{"compound": "Langmuir–Hinshelwood step HCl* + O* → OH* + Cl* on Al-terminated Ni2Al3(10-11)", "method": "rev-vdW-DF2", "Cl-H bond length in the transition state (breaking bond) [Å]": 1.38, "H···O distance in the TS geometry (bond making) [Å]": 1.57, "ν‡ (magnitude of the imaginary frequency, fixed slab) [cm-1]": 57, "transition-state net Bader charge of the adsorbate [e]": -1.81, "ZPE(TS) − ZPE(reactant state) [eV]": 0.01}